Calculated properties

Within PBE0-D3(BJ)/SMD//B3LYP-D4 with no outer waters, the aqueous conversion of [RuF2(H2O)4]²⁺ (octahedral, triplet) to [RuF2(H2O)4]²⁺ (octahedral, singlet) (remark: not checked against measurements) is found to have a standard Gibbs energy change at 25 °C of 104.4 kJ/mol.

the reaction SiH2N(CH3)2* → SiHN(CH3)2* + H* on Ru/Si-terminated CsCl-type RuSi(110) was studied in harmonic transition-state theory on r2SCAN+rVV10//rev-vdW-DF2 (remark: the same calculation in rev-vdW-DF2 missed its lab check on barriers), where its log10 of the forward rate constant in s⁻¹ (200 °C) equals 8.0, its log10 of the forward rate constant in s⁻¹ (300 °C) equals 9.0, its log10 of the forward rate constant in s⁻¹ (400 °C) equals 9.7 and its log10 of the backward rate constant in s⁻¹ (300 °C, per site at unit coverages) equals 10.2.

Within r2SCAN, Ti on Zr's site next to interstitial O in monoclinic ZrO2 (P21/c) (charge 0, C1 symmetry) (remark: the structure may be metastable in r2SCAN) is found to have a bond length O-O (at the defect) of 1.470 Å and a net spin moment of 0 μB.

Within scalar-relativistic LDA, an isolated neutral Co–Ni atom pair (lowest-energy electronic solution found, head-on encounter, energy as E_CM) (remark: not checked against measurements) is found to have a distance of closest approach (at 1000 eV) of 0.523 Å and a distance of closest approach (at 3000 eV) of 0.3729 Å.

Within rev-vdW-DF2, the reaction CH2NH* → CHNH* + H* on Si-terminated TaSi2(10-12) (remark: this method missed its lab check) is found to have an energy of the transition state relative to the gas-phase reactant of -1.23 eV.

Within rev-vdW-DF2, the surface reaction Ti(CH3CH(CH2)CH3)Cl3(ads) + H(ads) → TiCl3(ads) + CH3CH(CH3)CH3(ads) on aluminum-terminated Al3Ti(110) is found to have a Ti-C distance in the transition state (breaking bond) of 2.31 Å, a C-H distance in the transition state (forming bond) of 1.58 Å, a magnitude of the transition state's imaginary frequency (rigid slab) of 784 cm-1, a net Bader charge on the adsorbate in the transition state of -1.65 e and a zero-point correction to the forward barrier of -0.01 eV.

Within r2SCAN+rVV10, a single Ti atom on free-standing 1H-MoS2 monolayer with a double O_S substitution at one S column (remark: not checked against measurements; a trap on the path costs more to leave; assumes that the spin changes freely) is found to have a barrier to pass through the sheet from where it lands of 2.24 eV.

The reaction H(g) + CH3* → CH2* + H2(g) (abstraction by a radical) at a surface C atom on otherwise H-covered diamond(111) (a neighbouring C bears H, 0.88 nm² cell) was studied in r2SCAN+rVV10 (remark: this method missed its lab check on barriers), where its activation barrier (from the adsorbed state) equals 0.32 eV, its transition-state energy (relative to the separated reactants) equals 0.21 eV, its reverse barrier (from the adsorbed products) equals 0.59 eV and its overall barrier (largest rise from any state to a later one, desorption included) equals 0.32 eV.

the reaction Ir(Me-amd)(CO)2* + H* → Ir(CO)2* + HMe-amd* on Al/Ir-terminated IrAl(110) (HMe-amd: N,N'-dimethylacetamidine, Me-amd: N,N'-dimethylacetamidinate) was studied in rev-vdW-DF2 (remark: this method puts whole depositions too far uphill), where its reaction energy (each species adsorbed separately) equals 0.10 eV.

Within r2SCAN ΔSCF, nitrogen at the sulfur position paired with nitrogen at the sulfur position (NS–NS) in 2H-tungsten disulfide (2H polytype, at the measured lattice, charge 0, atom: N with 3 W at 2.01 to 2.02 Å, part of the defect) (remark: such values missed their lab check) is found to have a core-level N 1s binding-energy shift (relative to N on S's site at charge -1) of 0.54 eV, an initial-state part of the N 1s shift (relative to N on S's site at charge -1) of 0.78 eV and a final-state (screening) part of the N 1s shift (relative to N on S's site at charge -1) of -0.24 eV.

the gas-phase reaction Al(CH3)ClI → AlI + CH3Cl was studied in optB88-vdW//PBE0-D3(BJ) (remark: not checked against measurements), where its reaction enthalpy at 298 K equals 269.9 kJ/mol.

an adlayer of iPr-amd on Si-terminated NiSi2(111) (1.54 nm² cell, iPr-amd: N,N'-diisopropylacetamidinate) was studied in r2SCAN+rVV10//rev-vdW-DF2 (remark: not checked against measurements), where its mean formation energy per adsorbate (0.7 per nm², against CH4(g), NH3(g) and H2(g)) equals 6.15 eV, its mean formation energy per adsorbate (1.3 per nm², against CH4(g), NH3(g) and H2(g)) equals 6.15 eV, its mean formation energy per adsorbate (2.0 per nm², against CH4(g), NH3(g) and H2(g)) equals 6.52 eV and its mean formation energy per adsorbate (2.6 per nm², against CH4(g), NH3(g) and H2(g)) equals 6.90 eV.

Within ωB97M-V//r2SCAN+rVV10, AlMe2Cl adsorbed on α-cristobalite SiO2(101) with 4.9 Cl per nm² (coverage 0.61 per nm², reacted: split into AlCH3Cl2 (with Cl from the surface, on Cl) and CH3 (on Si), 1 Al-C bond opened) (remark: not checked against measurements; counts from the monomer, though the vapour can be largely dimers; other products may be lower) is found to have a reactive adsorption energy from the gas (negative if exothermic) of -1.38 eV.

Within PBE0-D3(BJ)//ωB97X-D3(BJ), the gas-phase dissociative ionization e⁻ + GeHMeCl2 → GeMeCl2 + H⁺ + 2 e⁻ (remark: not checked against measurements) is found to have a thermochemical threshold energy at 0 K of 16.90 eV.

Within CCSD(T)//ωB97X-D3(BJ), the gas-phase electron-impact dissociative ionization e + Ge(OH)3 → Ge(OH)2⁺ + OH + 2e (remark: not checked against measurements) is found to have a thermochemical threshold energy at 0 K of 11.86 eV.

aqueous [Cu(C2H8N2)(H2O)]⁺ (distorted trigonal planar, singlet, ligand bound by 2 amine N; ligand, in any protonation state: ethylenediamine) was studied in ωB97M-V/SMD//B3LYP-D4 with no outer waters, where its lowest Wiberg bond order from Cu to the ligand's amine N equals 0.16, its highest Wiberg bond order from Cu to the ligand's amine N equals 0.17 and its Wiberg bond order from Cu to water equals 0.16.